fluorinated monoclinic HfO2(-111), with 18.3 F per nm², N atom (bonded to 2 C and Hf; one of 2 alike) of intact adsorbed Hf(NMe2)4, coverage 0.76 per nm² by PBEsol ΔSCF on r2SCAN+rVV10 geometries (remark: its lab check passed, but had no case like this; the surface is metastable, as it has a lower form; a bond of the surface opens) -> binding energy E_b of the nitrogen 1s level with respect to the vacuum level of the surface without adsorbates (calibrated to one measured line) 404.84 eV
(111) face of bare silver, ordered monolayer of the thiol C12H10S (R-SH → RS* + ½ H2, R = biphenyl-4-yl), packing density 3.97 molecules/nm², 2 per supercell by optB88-vdW on rev-vdW-DF2 geometries (remark: not checked against measurements; without the metal adatoms that real thiolates bind) -> energy change per molecule on reaction of the gas with the uncoated surface (negative if energy is released) -1.64 eV